{"formula": "orthorhombic NaTl3Br4", "sg": "Cmmm", "xc": "r²SCAN+rVV10", "remark": "doubtful: it includes the strain energy of another functional's geometry", "formation energy per atom [eV per atom]": -1.28}